Calculations on K3NdO8P2 (No. 11) with r2SCAN meta-GGA (remark: 4f moments left out) yield a net moment of 0.00 μB per atom. Calculations on B2 MgYb with r2SCAN meta-GGA yield a net moment of 0.00 μB per atom. With r2SCAN meta-GGA, we obtain for Bi7ScSb8O32 (C2) a net moment of 0.00 μB per atom. Calculations on SrTl2 (No. 194) with r2SCAN meta-GGA yield a net moment of 0.00 μB per atom.